Computed values

| crystal | symmetry | case | method | remark | ionization energy [eV] |
|---|---|---|---|---|---|
| ordered Hf0.5Zr0.5O2 | Pmmn | (010) face, film thickness 5.4 Å | PBE0@PBE | - | 6.20 |
| Hf3S5Te | R3 | sheet, 2 layers | PBE+D3(BJ) | doubtful | 5.66 |
| scheelite SrWO4 | I41/a | (001) surface, 11.8 Å film | WC | - | 6.89 |
| AuCu3OS | R3m | (11-20) surface, 13.1 Å film | optB88-vdW | - | 5.42 |